* cubic TiTaMnNi [F-43m]: PET-MAD-S 1.6 (machine-learned potential) lowest optical phonon at the zone centre (negative if imaginary) 109.4 cm⁻¹
* tetragonal CsMnAs [P4/nmm]: rVV10 (remark: not the ground state) energy of formation -0.26 eV per atom
* monoclinic Ag2CdGeTe2Se2 [C2], under biaxial strain of +1.5% in the (100) plane, other dimensions fixed: HSE06 theoretical smallest direct gap 0.666 eV, energy relative to the unstrained cell 3.812 meV/atom, mean in-plane stress, positive in tension 1.343 GPa
* orthorhombic Ta2Au [Fmmm]: r2SCAN (remark: without LO-TO splitting) top optical phonon 181 cm⁻¹
* Ti2V2CN3 [Cmmm]: r2SCAN lattice constant a 5.919 Å, lattice constant b 8.375 Å, lattice constant c 2.961 Å, density 5.694 g/cm³, mean distance to the nearest neighbour 2.057 Å
* La2CuPtAu2Ge4 [C222]: PET-OMat-S (machine-learned potential) energy of formation -0.67 eV per atom
* orthorhombic CdYAl4 [Immm]: WC (remark: doubtful: it includes the strain energy of another functional's geometry) energy of formation -0.23 eV per atom
* monoclinic MoTeS4 [P2/m], biaxial ε∥ = +3%, (100) plane: PBEsol+SOC net moment 0.32 μB per atom